Calculated properties

| Compound | Symmetry | System | Method | Remark | Result |
|---|---|---|---|---|---|
| Mo3S7SeTi | Pm | neutral vacant sulfur site (site 4 of 7), 24 atoms per supercell | DFT (r2SCAN) | - | density of states within about 0.4 eV of the Fermi level 0.168 states/eV per atom |
| BaSrAgB2S6 | Cm | - | r2SCAN+D3(BJ) | - | density of states within about 0.4 eV of the Fermi level 0.130 states/eV per atom |
| IrMgPtSc | P4mm | cadmium dopant on a magnesium site, 1 in every 8 substituted | HISS | - | density of states within about 0.4 eV of the Fermi level 0.168 states/eV per atom |
| HfSbY | P4/nmm | - | MN12-SX | - | density of states within about 0.4 eV of the Fermi level 0.597 states/eV per atom |
| CuSbTe | P213 | Cl substituting for Te, 1 in 8 | hybrid DFT (HSE06) | - | density of states within about 0.4 eV of the Fermi level 0.419 states/eV per atom |
| Hf6C5O | C2/m | neutral Hf vacancy (site 1 of 2), 36-atom cell | r2SCAN-L | - | density of states within about 0.4 eV of the Fermi level 0.162 states/eV per atom |
| Ca2PRh3 | R-3m | neutral vacant rhodium site, 24 atoms per supercell | vdW-DF-C09 | - | density of states within about 0.4 eV of the Fermi level 0.492 states/eV per atom |
| Se10Ti4Zr | P-3m1 | - | HSEsol | - | density of states within about 0.4 eV of the Fermi level 0.138 states/eV per atom |
| AgAl2CuTi2 | Amm2 | neutral vacant silver site (12-fold site), 36 atoms per supercell | DFT (r2SCAN) | - | density of states within about 0.4 eV of the Fermi level 0.533 states/eV per atom; spin polarisation near the Fermi level -1.76 %; net spin moment of the cell 16.63 μB; largest spin moment on one atom 1.323 μB |
| C6Si4TaTi | P3m1 | phosphorus dopant on a silicon site (site 1 of 4), 1 in every 16 substituted | r2SCAN+SOC | - | density of states within about 0.4 eV of the Fermi level 0.161 states/eV per atom |
| UV2 | Fd-3m | neutral vacant uranium site, 24 atoms per supercell | TM | doubtful: the average over energy may be far from the value at the Fermi level itself, and can even change the other way | density of states within about 0.4 eV of the Fermi level 1.916 states/eV per atom |
| S3Sc4Se | Cmmm | phosphorus dopant on a sulfur site (site 1 of 2), 1 in every 12 substituted | DFT (LDA) | - | density of states within about 0.4 eV of the Fermi level 0.494 states/eV per atom |
| Ge4S6SeTe | - | freestanding sheet | DFT (LDA) | - | density of states within about 0.4 eV of the Fermi level 0.202 states/eV per atom |
| CuMgPd2 | P4/mmm | platinum dopant on a palladium site, 1 in every 16 substituted | optB88-vdW | - | density of states within about 0.4 eV of the Fermi level 0.266 states/eV per atom |
| SrYGa | P4/nmm | neutral Y-on-Ga antisite, 24-atom cell | DFT-PBEsol | - | density of states within about 0.4 eV of the Fermi level 0.878 states/eV per atom |
| purple plague (AuAl2) | - | zinc dopant on an aluminum site, 1 in every 16 substituted | DFT (LDA) | - | density of states within about 0.4 eV of the Fermi level 0.299 states/eV per atom |